First-principles data

crystal, space group, method, result
K3Cu2HP4O14, P-1, r2SCAN+U, ΔE_hull 0.0 meV per atom; crystal density 3.05 g cm⁻³
HfCoPdZn, F-43m, r2SCAN, magnitude of ms(Co) with SOC 1.51 Bohr magnetons